Formula  Symmetry  Case  Method  Remark  Result
CaV3O8  C2/m  -  r²SCAN+U  the magnetic order is undecided  largest atomic moment 0.78 μB; magnetisation 0.07 T; lead of parallel spins over the best other order 0.0 meV per magnetic atom
Y$_3$Pd  Pnma  (031) surface plane  r²SCAN  -  work function 3.34 eV